Simulation summary

Compound	Space group	Case	Functional	Remark	Result
Co2 Ge4 Ni1 Pd1	Pm	-	PET-OMat-S (machine-learned potential)	-	shear modulus (Hill average) 53.79 GPa; Young's modulus (Hill average) 143.1 GPa; Poisson's ratio (Hill average) 0.330
Mo1 S3 Se1 W1	P3m1	neutral W on the Mo site, simulation box of 24 atoms	hybrid DFT (HSE06)	-	calculated widest gap near the Fermi level 1.250 eV; calculated gap between filled and empty levels 1.250 eV
Ge3 Sn1	R3m	-	SevenNet-l3i5 (machine-learned potential)	-	energy of formation 0.0 eV/atom
(010) As1 Co1 Pd1 surface	Pnma	film thickness 7.4 Å	DFT-PBE	-	work function 4.6 eV
Mo1 O6 W1	Pmn2<sub>1</sub>	-	DFT (r2SCAN)	doubtful: it includes the strain energy of another functional's geometry	energy of formation -2.1 eV/atom
Co1 Ge1 Ni1 Si1	Pmc2<sub>1</sub>	-	PET-OMat-S (machine-learned potential)	-	lowest optical phonon at the zone centre (negative if imaginary) 126.6 cm⁻¹
Ag2 Br1 Cl3 Li2	R3m	-	DFT-PBEsol	-	calculated band gap 2.3 eV
(10-10) C2 Hf1 Nb1 surface	R-3m	film thickness 4.6 Å	DFT (r2SCAN)	-	density of states within about 0.2 eV of the Fermi level 0.524 states/eV per atom
(110) thortveitite-type manganese pyrovanadate surface	-	film thickness 15.3 Å	DFT-PBE	-	largest spin moment on one atom 3.893 μB
HfZrN	Pmn21	(100) surface, 4.9 Å film	DFT (LDA)	-	density of states within about 0.2 eV of the Fermi level 0.926 states/eV per atom
(100) Cu5 Ir1 surface	C2/m	film thickness 12.5 Å	DFT (r2SCAN)	-	density of states within about 0.2 eV of the Fermi level 0.531 states/eV per atom
Bi1 Li1 Mg1	F-43m	-	rSCAN	doubtful: the cell's symmetry or starting geometry may have kept it from a lower structure	density of states within about 0.2 eV of the Fermi level 0.213 states/eV per atom
(010) Ge1 Ni1 Pt1 Si1 surface	Pmc2<sub>1</sub>	film thickness 17.7 Å	DFT-PBE	-	density of states within about 0.2 eV of the Fermi level 0.398 states/eV per atom
cubic BaCl2	Fm-3m	K substituting for Ba, 25% K	rSCAN	-	net spin moment of the cell 0.935 μB; largest spin moment on one atom 0.115 μB
(001) Cd1 La2 O6 Sn1 surface	P2<sub>1</sub>/c	film thickness 9.0 Å	DFT-PBEsol	-	mean distance to the nearest neighbour 2.126 Å; distance between the film's outermost nuclei 7.902 Å; shortest distance between two atoms 1.986 Å
S6 Se1 Sn4 Te1	Cm	-	PBE+D3(BJ)	doubtful: it includes the strain energy of another functional's geometry	energy of mixing from Sn2S3Se and Sn2S3Te in the Ima2 structure 0.830 meV/atom